Calculated properties

With r2SCAN+rVV10, we obtain for NaZn(OH)3·3H2O [P-1] an avg. Bader charge (Na) of 0.89 e, an avg. Bader charge (Zn) of 1.32 e, an avg. Bader charge (O) of -1.27 e and an avg. Bader charge (H) of 0.60 e. With DFT (r2SCAN), we obtain for CoNi3Rh2 [C2/m] an avg. Bader charge (Co) of 0.31 e, an avg. Bader charge (Ni) of 0.09 e and an avg. Bader charge (Rh) of -0.29 e. Calculations on Y13Mg2 [P-1] with DFT (r2SCAN) yield an avg. Bader charge (Y) of 0.21 e and an avg. Bader charge (Mg) of -1.34 e. With DFT (r2SCAN), we obtain for BiMn2Se4 [Cmcm] an avg. Bader charge (Bi) of 1.17 e, an avg. Bader charge (Mn) of 1.20 e and an avg. Bader charge (Se) of -0.89 e. Calculations on Ba2GdAmO6 [Fm-3m] with DFT (r2SCAN) yield an avg. Bader charge (Ba) of 1.60 e, an avg. Bader charge (Gd) of 2.11 e, an avg. Bader charge (Am) of 2.40 e and an avg. Bader charge (O) of -1.28 e. Calculations on PdCu5Au2 [I4/mmm] with DFT (r2SCAN) yield an avg. Bader charge (Pd) of -0.22 e, an avg. Bader charge (Cu) of 0.24 e and an avg. Bader charge (Au) of -0.49 e. With DFT (r2SCAN), we obtain for CaP [P-6m2] an avg. Bader charge (Ca) of 1.42 e and an avg. Bader charge (P) of -1.42 e. With DFT (r2SCAN), we obtain for YPd8 [I4/mmm] an avg. Bader charge (Y) of 1.74 e and an avg. Bader charge (Pd) of -0.22 e. With r2SCAN+rVV10, we obtain for Sr2Sb3 [P21/c] an avg. Bader charge (Sr) of 1.40 e and an avg. Bader charge (Sb) of -0.93 e. With DFT (r2SCAN), we obtain for Au4InGa2 [R-3m] an avg. Bader charge (Au) of -0.57 e, an avg. Bader charge (In) of 0.86 e and an avg. Bader charge (Ga) of 0.72 e. Calculations on SrMg14NiO16 [Pmmm] with r2SCAN+U yield an avg. Bader charge (Sr) of 1.46 e, an avg. Bader charge (Mg) of 1.74 e, an avg. Bader charge (Ni) of 1.24 e and an avg. Bader charge (O) of -1.70 e. With DFT (r2SCAN), we obtain for PtZnAl4 [I41/amd] an avg. Bader charge (Pt) of -4.29 e, an avg. Bader charge (Zn) of -2.47 e and an avg. Bader charge (Al) of 1.69 e. With DFT (r2SCAN), we obtain for La2CdO2Se2 [P42/nmc] an avg. Bader charge (La) of 2.06 e, an avg. Bader charge (Cd) of 0.77 e, an avg. Bader charge (O) of -1.34 e and an avg. Bader charge (Se) of -1.09 e. Calculations on CaNi3(P2O7)2 [P21/c] with r2SCAN+U yield an avg. Bader charge (Ca) of 1.70 e, an avg. Bader charge (Ni) of 1.43 e, an avg. Bader charge (P) of 3.88 e and an avg. Bader charge (O) of -1.54 e. Calculations on TlMnPdCl6 [P1] with r2SCAN+U+rVV10 yield an avg. Bader charge (Tl) of 0.79 e, an avg. Bader charge (Mn) of 1.56 e, an avg. Bader charge (Pd) of 0.68 e and an avg. Bader charge (Cl) of -0.51 e. With DFT (r2SCAN), we obtain for Sr2RhAl2 [R-3m] an avg. Bader charge (Sr) of 0.94 e, an avg. Bader charge (Rh) of -3.70 e and an avg. Bader charge (Al) of 0.91 e.